1. Si(100)-(2×1), with one H on each dimer atom, ethanol adsorbed, 1.18 nm² cell: r²SCAN+rVV10 change in the cell's dipole moment on adsorption (positive if its positive end points outward) 0.25 e Å, zero-point correction to the adsorption energy 0.02 eV, harmonic entropy of adsorption (250 °C, 1 bar) -136 J/(mol K)